Computed values

The 119Sn Mössbauer spectrum of LaNiCuSn2 (P4/nmm) was studied in DFT-r2SCAN, where its mean isomer shift against CaSnO3 or SnO2 equals 1.72 mm/s.

The 119Sn Mössbauer spectrum of Y2Pt3AuSn4 (P-4m2) was studied in DFT-r2SCAN, where its mean isomer shift against CaSnO3 or SnO2 equals 1.51 mm/s.

The 119Sn Mössbauer spectrum of SrPtSn3 (I4mm) was studied in DFT-r2SCAN, where its mean isomer shift against CaSnO3 or SnO2 equals 2.12 mm/s.

Within DFT-r2SCAN, the 119Sn Mössbauer spectrum of TmV6Sn6 (P6/mmm) is found to have a mean isomer shift against CaSnO3 or SnO2 of 1.78 mm/s.

The 119Sn Mössbauer spectrum of HfRh2Sn2 (Pmmn) was studied in DFT-r2SCAN, where its mean isomer shift against CaSnO3 or SnO2 equals 1.64 mm/s.

The Mössbauer signal from 119Sn nuclei in Y$_2$Pd$_3$GaSn$_4$ (P$\bar{4}$m2, no. 115) was studied in DFT-r2SCAN, where its mean isomer shift against CaSnO3 or SnO2 equals 1.66 mm/s.

The Mössbauer signal from 119Sn nuclei in TaNi$_{12}$Sn$_3$ (P4/mmm, no. 123) was studied in DFT-r2SCAN, where its mean isomer shift against CaSnO3 or SnO2 equals 1.38 mm/s.

The Mössbauer signal from 119Sn nuclei in Fe$_2$CoSn$_3$ (Cmmm, no. 65) was studied in DFT-r2SCAN, where its mean isomer shift against CaSnO3 or SnO2 equals 1.90 mm/s.

Within DFT-r2SCAN, the Mössbauer signal from 119Sn nuclei in In$_2$Ga$_5$Sn$_2$ (C2/m, no. 12) is found to have a mean isomer shift against CaSnO3 or SnO2 of 2.68 mm/s.

Within DFT-r2SCAN, the Mössbauer signal from 119Sn nuclei in PtAgAu$_2$Sn$_6$ (P2$_1$/c, no. 14) is found to have a mean isomer shift against CaSnO3 or SnO2 of 2.39 mm/s.

The Mössbauer signal from 119Sn nuclei in YAg$_2$Sn$_3$Se$_6$ (C2/m, no. 12) was studied in r2SCAN+rVV10, where its mean isomer shift against CaSnO3 or SnO2 equals 3.58 mm/s.

The Mössbauer signal from 119Sn nuclei in Gd$_6$Ni$_2$Sn (Immm, no. 71) was studied in DFT-r2SCAN, where its mean isomer shift against CaSnO3 or SnO2 equals 1.83 mm/s.